Computed values

DFT (r2SCAN) run on Cu at the Σ7 (0001) twist grain boundary in hcp Ru, substituting for Ru 1.1 Å from the boundary plane, one solute atom per 1.33 nm² (remark: this method missed its lab check) finished: energy of the segregated solute minus that of the solute on a substitutional site in bulk Ru = -0.46 eV